AlMg$_{14}$CuO$_{16}$ (space group P4/mmm), electrons in the conduction band
functional: r2SCAN with spin–orbit coupling
remark: The undoped crystal's own electrons and holes change the coefficient by 10 μV/K or more up to 10¹⁸ per cm³ at 900 K, and the second set's often at heavier doping and lower temperature too. Those values hang on the gap, and on giving electrons and holes the same relaxation time. r2SCAN usually makes a gap too narrow. HSE06 gives these bands a gap of 2.36 eV
S at carrier concentration 1e+18 cm⁻³ and T = 600 K: -452 uV/K
S at carrier concentration 1e+19 cm⁻³ and T = 600 K: -258 uV/K
S at carrier concentration 1e+20 cm⁻³ and T = 600 K: -96 uV/K

As$_{2}$SeS$_{2}$ (space group R$\bar{3}$m), valence-band holes
functional: HSE06 with spin–orbit coupling
S at carrier concentration 1e+18 cm⁻³ and T = 600 K: 704 uV/K
S at carrier concentration 1e+19 cm⁻³ and T = 600 K: 506 uV/K
S at carrier concentration 1e+20 cm⁻³ and T = 600 K: 310 uV/K
S at carrier concentration 1e+21 cm⁻³ and T = 600 K: 134 uV/K